Simulation summary

HSE06 run on rock-salt TaC [Fm3̄m], (111) plane strained biaxially by -1.2% finished: density of states within about 0.2 eV of the Fermi level = 0.248 states/eV per atom, mean Fermi velocity = 11.95 10⁵ m/s, energy relative to the unstrained cell = 6.943 meV/atom, mean in-plane stress, positive in tension = -8.609 GPa
r2SCAN run on lithium barium cadmium germanide (Li₂BaCd₂Ge₂) [R3̄m], +2% [11̄00] uniaxial strain finished: volume = 23.1 Å³/atom